| compound | symmetry | functional | near-Fermi-level density of states (DOS, window half-width ≈ 0.2 eV) [states/eV per atom] |
|---|---|---|---|
| Zr2Co2Sn | Cmmm, no. 65 | WC | 0.899 |